## HfVO4 (P2/c), neutral O vacancy (4-fold site), 24-atom cell, from the pure elements
r2SCAN+D3(BJ) results
remark: doubtful: it includes the strain energy of another functional's geometry
formation energy: 5.30 eV

## Sr2AlSbO6 (Fm-3m), neutral Sb vacancy, 40-atom cell, from the pure elements
MACE-MPA-0 (machine-learned potential) results
formation energy: 10.58 eV